Calculated properties

With LDA, we obtain for SnPtTe4 (P-3m1) a calculated band gap of 0.00 eV. Calculations on Ti4VN5 (R-3m) with GFN1-xTB (tight binding) yield a volume of 8.6 Å³/atom. With MACE-MPA-0+D3(BJ) (machine-learned potential), we obtain for WMoSe4 (Pmmn) (+1% uniaxial strain along [010], other dimensions held) an energy relative to the unstrained cell of 0.443 meV/atom and a uniaxial stress, positive in tension of 0.640 GPa. Calculations on LiAgIn2Se4 (I-4) with PBE+D3 yield a bulk modulus of 42 GPa. With r²SCAN, we obtain for TaTiO4 (Pmmm) a density of 7.191 g/cm³, a mean distance to the nearest neighbour of 1.992 Å, a lattice constant a of 3.000 Å, a lattice constant b of 6.701 Å, a lattice constant c of 6.727 Å and a mean distance from the Ti site to its 6 nearest neighbours of 2.020 Å. Calculations on HfZr3O8 (Amm2) (-3% biaxial strain in the (001) plane) with PET-MAD-S 1.6 (machine-learned potential) yield an energy relative to the unstrained cell of 38.09 meV/atom and a mean in-plane stress, positive in tension of -18.84 GPa. Calculations on Sr2NiTeO6 (I4/m) with PW91+U (remark: not the ground state) yield a largest spin moment on one atom of 1.815 μB. Calculations on SnGe4SeTe4 (Cm) with r²SCAN (remark: doubtful) yield a hole mass (harmonic mean over directions) of 0.202 m_e.